Simulation summary

[r2SCAN+rVV10] X2-scandium oxyorthosilicate(10-1) slab (C2/c): surface energy σ = 1.2 J m⁻²
[DFT (r2SCAN)] K2AgP (Cmcm), (310) surface: surface energy σ = 0.5 J m⁻²
[r2SCAN+rVV10] Mg4ZnSe5 (I-4), (210) surface: surface energy σ = 0.6 J m⁻²
[r2SCAN+rVV10] ScAsS(110) slab (P4/nmm): surface energy σ = 0.8 J m⁻²
[DFT (r2SCAN)] Zr8C3O2(10-1) slab (C2/m): surface energy σ = 1.8 J m⁻²
[r2SCAN+U+rVV10] triclinic nickel metavanadate(010) slab: surface energy σ = 0.8 J m⁻²
[r2SCAN+rVV10] BiSc2Se(11-28) slab (P63/mmc): surface energy σ = 1.0 J m⁻²
[DFT (PBEsol)] YMg2In3 (Pmmm), (103) surface: surface energy σ = 0.8 J m⁻²
[DFT (r2SCAN)] MgCdSe2 (P-4m2), (001) surface: surface energy σ = 0.5 J m⁻²
[r2SCAN+rVV10] MoF6 (Pnma), (211) surface: surface energy σ = 0.1 J m⁻²
[DFT (r2SCAN)] W5N6 (P63/mcm), (10-12) surface: surface energy σ = 2.8 J m⁻²
[DFT (r2SCAN)] Pd5B(021) slab (P21/c): surface energy σ = 1.7 J m⁻²
[r2SCAN+rVV10] SnHgCu2Te2Se2(111) slab (C2): surface energy σ = 0.5 J m⁻²
[DFT (r2SCAN)] In2IrPr(170) slab (Cmcm): surface energy σ = 1.0 J m⁻²
[DFT (r2SCAN)] InCd6Sr2(0001) slab (P-3m1): surface energy σ = 0.7 J m⁻²
[DFT (r2SCAN)] Re2C (P63/mmc), (10-11) surface: surface energy σ = 3.8 J m⁻²